We ran r²SCAN+rVV10 on α-cristobalite SiO₂(101) precovered with 4.9 F/nm², with a further 0.6 HF/nm² adsorbed (in-plane supercell area: 1.63 nm2) (remark: a rebuilt layer, which a real surface needn't reach) and found that its valence band maximum of the slab's upper half relative to vacuum is -9.02 eV and its LUMO level of the upper half of the slab relative to vacuum is -2.09 eV.

We ran HSE06//r²SCAN+rVV10 on a-Si₃N₄ with mixed NH₂/NH termination (restructured, HF uptake of 1.7 molecules nm⁻²) (in-plane supercell area: 1.16 nm2) (remark: a rebuilt layer, which a real surface needn't reach; one patch of a glass that a learned potential made) and found that its valence band maximum of the slab's upper half relative to vacuum is -5.63 eV and its LUMO level of the upper half of the slab relative to vacuum is -0.68 eV.

We ran HSE06//r²SCAN+rVV10 on AlN(101̄0), initially unterminated, after 2.2 N/nm² were exchanged for 3 F each (in-plane supercell area: 0.93 nm2) and found that its valence band maximum of the slab's upper half relative to vacuum is -8.82 eV and its LUMO level of the upper half of the slab relative to vacuum is -3.75 eV.

We ran HSE06//r²SCAN+rVV10 on an otherwise bare amorphous HfO₂ slab carrying 7.5 adsorbed HBr per nm² (in-plane supercell area: 1.20 nm2) (remark: a rebuilt layer, which a real surface needn't reach; one patch of a glass that a learned potential made) and found that its valence band maximum of the slab's upper half relative to vacuum is -8.08 eV and its LUMO level of the upper half of the slab relative to vacuum is -3.34 eV.

We ran r²SCAN+rVV10 on initially bare rutile TiO2(110), after adsorbing 3.5 HBr per nm² (1.15 nm² cell) (remark: sensitive to the slab's thickness) and found that its valence band maximum of the slab's upper half relative to vacuum is -7.21 eV and its LUMO level of the upper half of the slab relative to vacuum is -5.67 eV.

We ran HSE06//r²SCAN+rVV10 on initially bare Si0.5Ge0.5(100), with buckled dimers (p(2×2)), after adsorbing 1.6 HCl per nm² (in-plane supercell area: 1.23 nm2) (remark: one random arrangement of the alloy; r2SCAN+rVV10 missed its lab check on level shifts) and found that its valence band maximum of the slab's upper half relative to vacuum is -5.61 eV and its LUMO level of the upper half of the slab relative to vacuum is -4.72 eV.

We ran r²SCAN+rVV10 on the reconstructed clean β-Ga₂O₃(010) surface after adsorption of 20.4 H/nm² (in-plane supercell area: 1.37 nm2) (remark: a rebuilt layer, which a real surface needn't reach) and found that its valence band maximum of the slab's upper half relative to vacuum is -6.88 eV and its LUMO level of the upper half of the slab relative to vacuum is -2.43 eV.